First-principles data

trigonal PdCo₂ (P3̄m1, trigonal), (0001)-plane biaxial strain: +0.75%; DFT (PBE); magnetic moment 1.3 μB/atom
orthorhombic ordered Hf₀.₅Ti₀.₅Ge (Amm2, orthorhombic); DFT (PBEsol); ΔHf -0.5 eV per atom
monoclinic Fe₂WB₃ (C2/m, monoclinic); DFT (LDA) (remark: doubtful: it includes the strain energy of another functional's geometry); ΔHf -0.4 eV per atom
tetragonal HfTaCa₂O₆ (P4/mmm, tetragonal), at a pressure of 2.5 GPa; DFT (LDA); DOS within ~0.2 eV of EF 0.213 states/eV per atom